Calculated properties

formula  symmetry  system  method  remark  result
cubic yttrium oxide  Ia-3  Cu_Y, on Y bonded to 6 O at 2.28 Å on average, magnetization 1 μB per cell at charge -1 and 0 μB per cell at charge -2  r2SCAN + one-dimensional multiphonon theory with HSE06 coupling  it has rearranged away from the named sites; the host also self-traps holes; from an extrapolated curve; other routes probably dominate; depends on where the coupling is taken; such values missed their lab check badly, and real capture can be far faster  hole capture cross-section σ_p at 300 K via direct multiphonon emission, defect charge q = -2 before capture 9.7e-17 cm²
O/TiN(100) at a coverage of 8.4 atoms/nm² on the initially bare surface  -  recoil ejection of N from the surface, T = 0 K, cell area A = 0.71 nm², outward recoil ⊥ surface, N bound to 3 substrate Ti atoms, height −2.26 Å relative to the topmost atom  PBEsol on r2SCAN geometries  not checked against measurements  rigid dissociation energy for loss of neutral N (no atoms relaxed) 7.98 eV
hydroxylated m-HfO2(-111) surface with terminal OH, bridging OH and H2O coverages of 2.3, 2.3 and 2.3 nm⁻²  -  Cl atom (in Cl3Si; bonded to Si) of reacted SiCl4 (split into Cl3Si (on Hf and O) and Cl (with no bond to the surface)), adsorbed at an areal density of 0.76/nm²  HSE06 ΔSCF on r2SCAN+rVV10 geometries  its lab check passed, but had no case like this; other products may be lower  Cl 2p3/2 binding energy (referenced to the vacuum level of the adsorbate-free surface, calibrated to one measured line) 203.13 eV
HfO2:N,F in the polar Pca21 orthorhombic phase, 1.56% N and 1.56% F anion-site substitution  -  zero stress, Hf32O62NF supercell, homogeneous switching via Pbcm with O atoms crossing the cation planes  DFT-PBEsol  not checked against measurements  polarization switching barrier 162.6 meV per formula unit; energy of the switched state relative to the initial state, with the dopant sites unchanged 3.2 meV per formula unit; c-axis spontaneous polarization, half the polarization change on switching 67.0 μC cm⁻²
one Mo atom on suspended single-layer 1H-MoS2 with two adjacent S2 double vacancies, each an empty column  -  -  RPBE on r2SCAN+rVV10 geometries  not checked against measurements; leaving the opening costs more  E_b for penetration through the sheet, from the most stable site 1.83 eV
aqueous cleavage of the Zn-O bond of Zn(OH)(H2O)2-OGa(OH)2(H2O) (a cluster model of an oxide of In, Ga, Zn or Sn, such as IGZO or ITO) by HF with H3O⁺  -  reactants plus 3 explicit H2O, preformed etchant complex conc. 1 M, incoming group attaches to the metal first  LC-ωPBE-D3(BJ)/SMD//B3LYP-D4  this method missed its lab check; the metal has fewer neighbors than in many solids, so may react far more easily than its film; the metal may hold too few waters; ωB97M-V's barriers on metals are below measured ones; forms with a further bridge, which can be much lower, were left out  activation free energy at 25 °C (largest rise from the reactants or any earlier minimum) 31.8 kJ/mol; common logarithm of the transition-state theory (TST) rate per bond per second with 1 molar pre-associated etchant at 25 °C 7.2
Al(CH3)Cl* dissociation into AlCl* and CH3* on the Al/Ru-terminated RuAl(110) surface  -  -  harmonic transition-state theory on r2SCAN+rVV10//rev-vdW-DF2  the same calculation in rev-vdW-DF2 missed its lab check on barriers; the slab's lower magnetic state isn't used  log10 of the forward rate constant in s⁻¹ at 200 °C 10.4; log10 of the forward rate constant in s⁻¹ at 300 °C 10.6; log10 of the forward rate constant in s⁻¹ at 400 °C 10.8; log10 of the reverse rate constant in s⁻¹ at 300 °C, per site at unit coverages 9.9
MgO  Fm-3m  Ge on Mg's site, charge +1, spin 1/2, about Oh symmetry, nucleus: Ge with 6 O at 2.07 to 2.11 Å, part of the defect and with the most spin  r2SCAN on HSE06 geometries  this charge is never the stable one  ⁷³Ge NQCC (eQV_zz/h) 0.00 MHz; Voronoi atomic spin population ρ 0.352 electrons